Formula; Space group; System; Theory; Remark; Ionization potential [eV]
AuPS4; #2; (110) surface plane; r²SCAN+rVV10; -; 6.03
Ga2Te3; #9; (010) surface plane; r²SCAN+rVV10; -; 5.09
Cs2Te2; #55; (010) surface plane; DFT (r2SCAN); -; 2.91
KEr2CuSe4; #63; (130) surface plane; DFT (r2SCAN); 4f levels left out; 4.53
Ga24SnGe5O48; #10; (101) surface plane; DFT (r2SCAN); -; 8.15
C4S6; P21/c; (100) surface; r²SCAN+rVV10; -; 5.82
La2O(CN2)2; #15; (100) surface plane; DFT (r2SCAN); -; 6.46
Al6C3N2; #166; (0001) surface plane; DFT (r2SCAN); -; 4.82
InGaAs2; I-42d; (110) surface; r²SCAN+rVV10; -; 5.15
Cd2ZnTe3; Cc; (010) surface; DFT (r2SCAN); -; 5.51
Mg3VO4; P2/c; (121) surface; r²SCAN+U; -; 2.50
BaCu2O2; I41/amd; (100) surface; DFT (PBEsol); -; 3.52
YbBr2; #61; (111) surface plane; DFT (r2SCAN); -; 3.11
SrMg2N2; #164; (10-11) surface plane; DFT (r2SCAN); -; 3.00
Mg2MnNb2O8; #15; (010) surface plane; r²SCAN+U; -; 5.84
PrAsO3; #11; (11-1) surface plane; DFT (r2SCAN); 4f levels left out; 5.74
α-quartz GeO2; #152; (0001) surface plane; DFT (r2SCAN); -; 8.71
FePdF6; #148; (01-12) surface plane; r²SCAN+U; -; 8.19
Bi2SeS2; #166; (0001) surface plane; r²SCAN+rVV10; -; 6.40
AlGeTe3; #162; (0001) surface plane; DFT (r2SCAN); -; 5.58
Hg2ZnS3; Cmc21; (100) surface; DFT (r2SCAN); -; 5.96
K2CuSb; Cmcm; (100) surface; r²SCAN+rVV10; -; 1.92
ordered Mg0.25Hg0.75S; #121; (001) surface plane; DFT (r2SCAN); -; 6.04
CdIn2Br4; #55; (110) surface plane; DFT (r2SCAN); -; 5.57